* beta-Ga2O3, Ge-on-Ga substitution paired with a Fe-on-Ga substitution, charge 0, spin 2, on the Ga site with 4 O at a mean 1.84 Å and the Ga site with 6 O at a mean 2.00 Å, about C1 symmetry, nucleus: Ga with 4 O at 1.81 to 1.86 Å, 3.36 Å from the atom with the most spin: HSE06 quadrupole coupling eQVzz/h of ⁶⁹Ga 18.2 MHz, field-gradient asymmetry η 0.09, net spin on the atom (in its Voronoi cell) 0.005 electrons, net s spin on the atom (in its PAW sphere) 0.002 electrons, net p spin on the atom (in its PAW sphere) 0.003 electrons, net d spin on the atom (in its PAW sphere) 0.001 electrons
* wurtzite GaN, Be interstitial paired with a Mn-on-Ga substitution, charge +1, spin 5/2, about Cs symmetry, nucleus: Ga with 4 N at 1.91 to 1.96 Å, 3.18 Å from the atom with the most spin, mean of 2 alike: PBEsol on HSE06 geometries quadrupole coupling eQVzz/h of ⁶⁹Ga 9.22 MHz, net spin on the atom (in its Voronoi cell) 0.013 electrons